{"compound": "PtPdGe2Si2", "space_group": "R-3m", "method": "MACE-MPA-0 (machine-learned potential)", "shear modulus (Hill average) [GPa]": 16.77, "Young's modulus (Hill average) [GPa]": 48.11, "elastic constant C11 [GPa]": 149.1, "elastic constant C12 [GPa]": 111.0, "elastic constant C13 [GPa]": 111.9, "elastic constant C33 [GPa]": 135.6}
{"compound": "ordered Cd0.5Zn0.5Se0.25Te0.75", "space_group": "Fmm2, No. 42", "method": "Stillinger-Weber (force field)", "shear modulus (Hill average) [GPa]": 23.36, "Young's modulus (Hill average) [GPa]": 61.16, "Poisson's ratio (Hill average)": 0.309, "longitudinal speed of sound in a polycrystal [km/s]": 3.832, "transverse speed of sound in a polycrystal [km/s]": 2.014, "elastic Debye temperature [K]": 217.1}
{"compound": "PbSn3Co2", "space_group": "Pn-3m, No. 224", "method": "PET-OMat-S (machine-learned potential)", "shear modulus (Hill average) [GPa]": 27.55, "Young's modulus (Hill average) [GPa]": 73.97, "elastic constant C11 [GPa]": 135.2, "elastic constant C12 [GPa]": 49.76, "elastic constant C44 [GPa]": 20.39, "Poisson's ratio (Hill average)": 0.342}
{"compound": "PbCuDy", "space_group": "F-43m, No. 216", "method": "MACE-MPA-0 (machine-learned potential)", "shear modulus (Hill average) [GPa]": 40.70, "Young's modulus (Hill average) [GPa]": 102.9, "elastic constant C11 [GPa]": 130.2, "elastic constant C12 [GPa]": 43.60, "elastic constant C44 [GPa]": 39.06, "Poisson's ratio (Hill average)": 0.263}
{"compound": "ordered Ga0.8Al0.2P", "space_group": "I-4m2, No. 119", "method": "PET-OMat-S (machine-learned potential)", "shear modulus (Hill average) [GPa]": 49.06, "Young's modulus (Hill average) [GPa]": 121.2, "elastic constant C11 [GPa]": 150.3, "elastic constant C12 [GPa]": 25.40, "elastic constant C13 [GPa]": 53.33, "elastic constant C33 [GPa]": 122.2}
{"compound": "Sc2Ti3N4", "space_group": "P-3m1", "method": "SevenNet-0 (machine-learned potential)", "shear modulus (Hill average) [GPa]": 83.42, "Young's modulus (Hill average) [GPa]": 210.7, "elastic constant C11 [GPa]": 300.5, "elastic constant C12 [GPa]": 106.9, "elastic constant C13 [GPa]": 73.26, "elastic constant C33 [GPa]": 240.3}
{"compound": "WTiZr2Si4", "space_group": "Pm, No. 6", "method": "MACE-MPA-0 (machine-learned potential)", "shear modulus (Hill average) [GPa]": 90.27, "Young's modulus (Hill average) [GPa]": 226.7, "Poisson's ratio (Hill average)": 0.256, "longitudinal speed of sound in a polycrystal [km/s]": 6.340, "transverse speed of sound in a polycrystal [km/s]": 3.631, "elastic Debye temperature [K]": 477.0}
{"compound": "Au4HfSc", "space_group": "C2/m, No. 12", "method": "PET-OMat-S (machine-learned potential)", "shear modulus (Hill average) [GPa]": 55.17, "Young's modulus (Hill average) [GPa]": 145.7, "Poisson's ratio (Hill average)": 0.320, "longitudinal speed of sound in a polycrystal [km/s]": 3.730, "transverse speed of sound in a polycrystal [km/s]": 1.918, "elastic Debye temperature [K]": 241.1}
{"compound": "UAsTe", "space_group": "P4/nmm, No. 129", "method": "MACE-MPA-0 (machine-learned potential)", "shear modulus (Hill average) [GPa]": 36.27, "Young's modulus (Hill average) [GPa]": 92.74, "elastic constant C11 [GPa]": 115.4, "elastic constant C12 [GPa]": 64.63, "elastic constant C13 [GPa]": 50.57, "elastic constant C33 [GPa]": 81.83}
{"compound": "Be8HfNb3", "space_group": "Fmmm", "method": "PET-MAD-S 1.6 (machine-learned potential)", "shear modulus (Hill average) [GPa]": 100.7, "Young's modulus (Hill average) [GPa]": 243.5, "Poisson's ratio (Hill average)": 0.209, "longitudinal speed of sound in a polycrystal [km/s]": 6.659, "transverse speed of sound in a polycrystal [km/s]": 4.037, "elastic Debye temperature [K]": 582.5}
{"compound": "ZnCd5S2Te4", "space_group": "P3m1, No. 156", "method": "DFT (r2SCAN)", "shear modulus (Hill average) [GPa]": 16.29, "Young's modulus (Hill average) [GPa]": 43.81, "elastic constant C11 [GPa]": 72.71, "elastic constant C12 [GPa]": 34.51, "elastic constant C13 [GPa]": 31.69}
{"compound": "CuGe2P3", "space_group": "Cc, No. 9", "method": "PET-MAD-S 1.6 (machine-learned potential)", "shear modulus (Hill average) [GPa]": 40.79, "Young's modulus (Hill average) [GPa]": 103.9, "Poisson's ratio (Hill average)": 0.273, "longitudinal speed of sound in a polycrystal [km/s]": 5.487, "transverse speed of sound in a polycrystal [km/s]": 3.065, "elastic Debye temperature [K]": 379.2, "measured": "CuGe2P3 (phase not stated): Debye temperature = 429 K (from elastic constants)"}